Calculated properties

Crystal	System	Method	Remark	Result
an O vacancy near the interface of orthorhombic Hf0.5Zr0.5O2(100) on amorphous SiO2	0.3 Å into the orthorhombic Hf0.5Zr0.5O2 from interface 2	TASK	one site in one model; a metastable level in HSE06; the defect moves or rebonds away from this site; the same calculation in HSE06 missed its lab check	Fermi energy, from the orthorhombic Hf0.5Zr0.5O2 VBM, at which charge states +2 and +1 are equally stable 4.17 eV; Fermi energy, from the orthorhombic Hf0.5Zr0.5O2 VBM, at which charge states +1 and 0 are equally stable 2.70 eV
oxygen-vacancy–hydrogen complex near the interface of o-Hf0.5Zr0.5O2(100) grown on a-Al2O3	z = 0.7 Å into amorphous Al2O3, with z = 0 at interface 1	TASK	one site in one model; the passivant doesn't stay bonded at the defect; its depth differs with its charge; the same calculation in HSE06 missed its lab check	Fermi energy, from the orthorhombic Hf0.5Zr0.5O2 VBM, at which charge states +3 and +1 are equally stable 2.15 eV